Ni₄CuSe₈ (space group F4̄3m, #216), (001) surface plane, 4.9 Å thick by r2SCAN meta-GGA → mean density of states in a window of roughly ±0.2 eV centred on EF 0.641 states/eV per atom
HfNi₈ (space group I4/mmm, #139), (100) surface plane, 7.6 Å thick by DFT (PBEsol) → mean density of states in a window of roughly ±0.2 eV centred on EF 1.628 states/eV per atom, DOS spin polarization near EF -61.50 %, maximum local spin moment 0.643 Bohr magnetons
MgMo4Ir5 (space group P4/mmm), (110) surface, 5.9 Å film by r2SCAN meta-GGA → mean density of states in a window of roughly ±0.2 eV centred on EF 0.845 states/eV per atom
Pt₂CuZn (space group I4/mmm, #139), (100) surface plane, 9.9 Å thick by r2SCAN meta-GGA → mean density of states in a window of roughly ±0.2 eV centred on EF 0.334 states/eV per atom